Simulation summary

## atomic N on beta-Si<sub>3</sub>N<sub>4</sub>(0001) with 6.0 NH<sub>2</sub>/nm² and 6.0 NH/nm², 0.67 adsorbates per nm²
r2SCAN+rVV10 results
remark: at best metastable, as a reacted form is lower in r2SCAN+rVV10; a bond of the surface opens
shortest bond from adsorbate N to surface Si: 1.74 Å
shortest bond from adsorbate N to surface N: 1.34 Å
shortest hydrogen bond (N-H···N, from the surface's H to the acceptor): 2.04 Å

## a-InGaZnO (In:Ga:Zn = 2:2:1) with one O atom replaced by Cl, O site, originally CN = 4 with r(O–In) = 2.21, 2.23, 2.29, 2.44 Å
r2SCAN meta-GGA results
remark: a learned potential made the glass; not checked against measurements; one site in one model; in a larger cell the conduction band may take its electrons
transition level below conduction band (+1/-1): -0.84 eV

## (001)-oriented SrMoO<sub>3</sub>/P4mm-KNbO<sub>3</sub>/SrMoO<sub>3</sub> heterostructure with MoO<sub>2</sub>-terminated electrodes under short-circuit boundary conditions, KO-terminated film of 17 cation planes, cubic perovskite SrMoO<sub>3</sub> electrodes coherently strained to the film, sharp interfaces, monodomain
HSE06 band edges on the r2SCAN+rVV10 line-up results
remark: this method missed its lab check; sensitive to the k-mesh; carriers spilled into the film in r2SCAN+rVV10, so barriers and fields reflect a pinned band edge, not the interface
electron barrier (interface that the polarization points away from): 0.26 eV
electron barrier (interface that the polarization points toward): -0.22 eV
hole barrier (interface that the polarization points away from): 2.65 eV
hole barrier (interface that the polarization points toward): 3.12 eV

## carbon (C) (Fd-3m), substitutional arsenic, charge 0, spin 1/2, about C3v symmetry, nucleus: C with 4 C at 1.54 to 1.56 Å, 2.93 Å from the atom with the most spin, mean of 3 alike
DD-PBE0 on HSE06 geometries results
remark: the cell is far too small for this state
isotropic ¹³C hyperfine coupling a: 26.7 MHz
axial ¹³C hyperfine coupling b (A∥ = a + 2b): 0.17 MHz
net spin on the atom (in its Voronoi cell): 0.008 electrons

## gas-phase dissociative electron attachment e⁻ + SiH(OEt)2 → Si(OEt)2⁻ + H
PBE0-D3(BJ)//ωB97X-D3(BJ) results
remark: not checked against measurements
thermochemical threshold energy at 0 K: 1.87 eV

## amorphous mixed oxide of indium, gallium and zinc in the atomic proportions 2:1:1, Zn atom (bonded to 4 O; to 5 O without the defect; 3.49 Å from the defect) at interstitial H (charge -1; as H on metal; nearest metals Zn at 1.6 Å, In at 2.1 Å, Ga at 2.7 Å, Zn at 2.8 Å and In at 3.2 Å)
r2SCAN meta-GGA results
remark: such values missed their lab check; a learned potential made the glass; usually not the lowest form at this charge
quadrupole coupling C_Q of ⁶⁷Zn: -18.9 MHz
field-gradient asymmetry η: 0.27

## Si (001) (2×1 phase, H-capped elsewhere), band of the antisymmetric Si-Cl stretch of Cl bonded to Si (one mode per cell) at the reacting site after the step SiCl2(g) → SiCl2* (at the two atoms of one dimer (bare Ge and bare Ge)), cell area 2.4 nm²
DFT (PBEsol) results
remark: not checked against measurements; the product may have lower forms; rough, from few k-points
infrared intensity (per cell, summed over both in-plane directions): 97 km/mol

## InGaZnO4 (P2/m), interstitial H next to interstitial O, with its cations ordered, in its lowest form at each charge
HSE06 hybrid DFT results
remark: the pair may not be bound; the supercell may bias an open shell's anisotropy; not checked against measurements
transition level above the valence band top at a hydrostatic volume change of -1.5% (+2/+1): 0.416 eV
transition level above the valence band top at a hydrostatic volume change of +1.5% (+2/+1): 0.654 eV
transition level above the valence band top at -2% biaxial strain in the (001) plane (+2/+1): 0.914 eV
transition level above the valence band top at -1% strain under uniaxial stress along [100] (+2/+1): 0.610 eV
transition level above the valence band top at +1% strain under uniaxial stress along [100] (+2/+1): 0.464 eV

## cleavage of the Si–O bond in Si(CH<sub>3</sub>)(OH)<sub>2</sub>-OSiH<sub>3</sub>, a molecular model of low-k organosilicate glass, by the F⁻ ion in water, 3 additional explicit H₂O, etchant at 1 mol L⁻¹, associative reaction path
DLPNO-CCSD(T)/CBS//B3LYP-D4 plus ωB97M-V/SMD solvation results
remark: this method missed its lab check
Gibbs energy barrier at 25 °C (largest rise from the reactants or any minimum reached first): 67.0 kJ/mol
log10 of the Eyring rate per bond in s⁻¹ (25 °C, 1 mol/L of etchant): 1.1

## vapor-phase ligand metathesis of SiF<sub>4</sub> with BH<sub>3</sub> giving SiHF<sub>3</sub> and BH<sub>2</sub>F
ωB97X-D3(BJ) results
reaction entropy at 298 K and 1 bar: 28.5 J/(mol K)
zero-point contribution to the reaction enthalpy: 4.6 kJ/mol

## removal of one oxygen atom from an isolated BOF<sub>2</sub> molecule to leave BF<sub>2</sub>
r2SCAN-D4//ωB97X-D3(BJ) results
remark: not checked against measurements
bond dissociation energy at 0 K: 5.71 eV

## gas-phase dissociative electron attachment e⁻ + AlCl2(OMe) → AlCl(OMe) + Cl⁻
B2GP-PLYP-D3(BJ)//ωB97X-D3(BJ) results
remark: not checked against measurements
thermochemical threshold energy at 0 K: 1.46 eV

## Co at the Σ5 (210)[001] symmetric tilt grain boundary in fcc Ir, substituting for Ir, 6.05 solute atoms per nm²
LDA + Landauer transport results
remark: the same calculation in r2SCAN missed its lab check on pure metals' clean boundaries; the functionals differ widely on the added resistance; what a magnetic solute adds depends strongly on the functional; may not be converged
specific resistance of one spin channel alone (spin up): 1.29 fΩ m²
specific resistance of one spin channel alone (spin down): 1.09 fΩ m²

## H<sub>3</sub>PO<sub>4</sub>-promoted aqueous-phase hydrolysis of the Si-O linkage in the Si(OSiH<sub>3</sub>)(OH)<sub>2</sub>-OSiH<sub>3</sub> cluster representing SiO<sub>2</sub>, associative alternative to the lowest reaction path identified, at 1 M etchant with 3 more explicit waters
PBE0-D3(BJ)/SMD//B3LYP-D4 results
remark: this method missed its lab check
Gibbs energy barrier at 25 °C (largest rise from the reactants or any minimum reached first): 84.1 kJ/mol

## monoclinic gallium sesquioxide, magnesium–carbon complex (Mg<sub>Ga</sub>–C<sub>O</sub>), charge +2, at a 6-fold site of Ga and a 3-fold site of O, C1 symmetry, atom: the defect's C, with 2 O and 1 Ga as neighbours
r2SCAN meta-GGA results
on-site force constant (stiffest axis, with all other atoms held): 38.4 eV/Å²
on-site force constant (middle axis, with all other atoms held): 29.5 eV/Å²
on-site force constant (softest axis, with all other atoms held): 10.4 eV/Å²

## reaction of SiH<sub>3</sub>-Cl with aqueous H<sub>3</sub>O⁺ that breaks the Si-Cl bond by acid hydrolysis, 3 additional explicit H₂O, etchant at 1 mol L⁻¹, associative reaction path
PBE0-D3(BJ)/SMD//B3LYP-D4 results
remark: this method missed its lab check; the change with temperature is unreliable; probably too high, as the hydronium must stay beside the bond
log10 of the Eyring rate per bond in s⁻¹ (80 °C, 1 mol/L of etchant): 2.5
log10 of the Eyring rate per bond in s⁻¹ (160 °C, 1 mol/L of etchant): 2.7

## perovskite SrTiO3 with 1 Hf for Ti in 4 formula units, (001) film at 0% biaxial strain, space group P1, pseudocubic axes a ≤ b
r2SCAN+rVV10 results
remark: not checked against measurements; for one orientation of the dopants; omits the quantum motion that keeps real SrTiO3 non-polar; includes local shifts around the defects
mean polar displacement of Ti along a: 0.049 Å
mean polar displacement of Ti along b: 0.047 Å
mean polar displacement of Ti along c: 0.076 Å

## aqueous equilibrium [Zr(H2O)8]⁴⁺ + Cl⁻ ⇌ [ZrCl(H2O)7]³⁺ + H2O
LC-ωPBE-D3(BJ)/SMD//B3LYP-D4 with no outer waters results
remark: the same calculation in ωB97M-V/SMD missed its lab check; the method's mean absolute error on like measurements is 8.8 log units
log10 of the binding constant at 25 °C: 7.9

## gaseous ICl⁻, doublet, anion of: iodine monochloride
ωB97X-D3(BJ) results
Hirshfeld charge on the I atom: -0.45 e
Hirshfeld charge on the Cl atom: -0.55 e
Hirshfeld spin population on the I atom: 0.62
Hirshfeld spin population on the Cl atom: 0.38

## amorphous In-Ga-Zn oxide (In:Ga:Zn = 2:1:3), O atom (bonded to 1 In, 1 Ga and 1 Zn; 2.55 Å from the defect) at an O vacancy (charge 0; the missing O was bonded to 1 In, 2 Ga and 1 Zn; nearest metals Ga at 1.5 Å, In at 1.9 Å, Zn at 2.0 Å, Ga at 2.4 Å and In at 3.2 Å)
r2SCAN meta-GGA results
remark: such values missed their lab check; a learned potential made the glass; the sign means little, as η is near 1
quadrupole coupling C_Q of ¹⁷O: 4.34 MHz
field-gradient asymmetry η: 0.97

## C<sub>2</sub>H<sub>4</sub> on an initially clean (110) surface of NiAl, coverage 1.08 × 10¹⁴ cm⁻², molecular state
rev-vdW-DF2 results
shortest bond from adsorbate C to surface Ni: 2.10 Å

## Nd-doped tetragonal (P42/nmc) ZrO<sub>2</sub> with Nd on 6.25% of cation sites and compensating vacancies on 1.56% of O sites, epitaxially strained to the (001) plane of the polar phase at +2% biaxial strain, in its own lowest-energy orientation, single Zr<sub>30</sub>Nd<sub>2</sub>O<sub>63</sub> SQS
r2SCAN meta-GGA results
remark: not checked against measurements; the tetragonal cell is distorted, and is tetragonal only on average
mean optical permittivity: 4.84

## otherwise clean GaN(10-10), reaction H* + H* → H2(g) (recombinative desorption) at two top atoms that surface each other across a trough (Ga-H and N-H), 1.32 nm² cell
RPBE//r2SCAN+rVV10 results
remark: r2SCAN+rVV10 missed its lab check on barriers
activation barrier: 1.35 eV
reverse barrier (from the adsorbed products): 0.19 eV
overall barrier (largest rise from any state to a later one, desorption included): 1.35 eV

## ferroelectric Pca2_1 Hf<sub>0.5</sub>Zr<sub>0.5</sub>O<sub>2</sub>(001) film sandwiched between W(110) electrodes under short-circuit conditions, 8 cation planes thick, ordered alloy, bcc W strained to fit the film, abrupt single-domain model, polarization counted from cubic fluorite, with 1/2 O added and 1/2 H added for each outermost cation at its top interface
LDA on r2SCAN+rVV10 geometries results
remark: not checked against measurements; such voltages were far off in lab checks, mostly with the wrong sign
built-in voltage (top electron barrier minus bottom, at zero displacement field): -0.04 V

## δ-Ni<sub>5</sub>Ga<sub>3</sub>, after r2SCAN structural relaxation, unit cell with c < a < b
r2SCAN with spin–orbit coupling + Boltzmann transport with a constant mean free path results
remark: not checked against measurements
transverse orbital magnetoresistance Δρ/ρ (averaged over three axes, with field times mean free path at 100 T nm): 1.2 %
transverse orbital magnetoresistance Δρ/ρ (averaged over three axes, with field times mean free path at 1000 T nm): 29 %
longitudinal orbital magnetoresistance Δρ/ρ (averaged over three axes, with field times mean free path at 100 T nm): 0.46 %
longitudinal orbital magnetoresistance Δρ/ρ (averaged over three axes, with field times mean free path at 1000 T nm): 12 %

## PbTaSe<sub>2</sub> (P-6m2)
PBEsol + Boltzmann transport with electron-phonon scattering results
remark: the same calculation in r2SCAN missed its lab check; the lattice has imaginary phonons at 295 K in one or more functionals
phonon-limited resistivity at 295 K (along a): 32.5 μΩ cm
phonon-limited resistivity at 295 K (along c): 94.6 μΩ cm
phonon-limited resistivity at 295 K (from the conductivity's mean over directions): 41.6 μΩ cm
electron mean free path at 295 K, as ρλ over the phonon-limited resistivity: 4.90 nm

## monoclinic HfO2 (P21/c), Ir on Hf's site, net spin 1 μB at charge -4 and 0 μB at charge -5, in a metastable form at charge -5
HISS results
remark: one charge is never the lowest (negative U); an unsure charge correction; the host also self-traps holes; such values missed their lab check
vertical emission energy if radiative (hole capture at charge -5): 4.69 eV

## isolated neutral H–Al diatomic system, lowest electronic state obtained, classical binary collision, repulsive part of the potential only, hydrogen on aluminum at rest, incident energy in the lab frame
scalar-relativistic r2SCAN results
remark: not checked against measurements
nuclear stopping cross section (at 104 eV): 4.62 eV Å²
nuclear stopping cross section (at 311 eV): 4.87 eV Å²
nuclear stopping cross section (at 1037 eV): 4.54 eV Å²

## gaseous SiHBrI2, name: bromodiiodosilane
PBE0-D3(BJ)//ωB97X-D3(BJ) results
remark: not checked against measurements
adiabatic ionization energy (the cation is rearranged): 9.18 eV
vertical electron affinity: 0.26 eV
adiabatic electron affinity: 1.47 eV
anion vertical detachment energy: 2.68 eV

## gas-phase reaction Se(NMe2)2 + H2O → Se(NMe2)(OH) + HNMe2
transition-state theory on ωB97M(2)//ωB97M-V results
remark: not checked against measurements; the barrier from the reactants' complex may be much higher
log10 of the rate per molecule in s⁻¹ under 100 Pa of the co-reactant (200 °C): -13.2
log10 of the rate per molecule in s⁻¹ under 100 Pa of the co-reactant (300 °C): -10.4
log10 of the rate per molecule in s⁻¹ under 100 Pa of the co-reactant (400 °C): -8.4

## YAl<sub>3</sub>N<sub>4</sub> (Cm), tungsten at the yttrium position, ordered alloy
DD-RSH-CAM results
distance from the W atom to its nearest neighbour, N (charge 0): 1.94 Å
displacement of the W atom from the lattice site (charge 0): 0.24 Å

## CoCp(CO)2 adsorbed on fluorinated α-Al2O3(0001), with 15.3 bridging F per nm², coverage 0.73 × 10¹⁴ cm⁻², molecular state
r2SCAN+rVV10 results
remark: not checked against measurements
adsorption energy (negative if bound): -0.48 eV